## Sn$_{2}$Sb$_{2}$Te$_{5}$ (space group C2/m)
r²SCAN+rVV10 results
magnetic moment: 0.00 μB/atom

## gaspéite (nickel carbonate)
r²SCAN+U results
magnetic moment: 0.00 μB/atom

## YCr$_{2}$As$_{3}$ (space group P6$_{3}$/mmc)
r²SCAN+rVV10 results
magnetic moment: 0.00 μB/atom

## CrRhSn2 (space group P21)
r2SCAN results
magnetic moment: 0.00 μB/atom

## Tl$_{2}$SnS$_{3}$ (space group Pnma)
r²SCAN+rVV10 results
magnetic moment: 0.00 μB/atom

## Mo$_{3}$Te$_{5}$ (space group P6$_{3}$/mmc)
r²SCAN+rVV10 results
magnetic moment: 0.00 μB/atom

## SrMg$_{3}$In (space group P6$_{3}$/mmc)
r2SCAN results
magnetic moment: 0.00 μB/atom

## MnV$_{4}$Te$_{4}$ (space group Cm)
r²SCAN+rVV10 results
magnetic moment: 0.11 μB/atom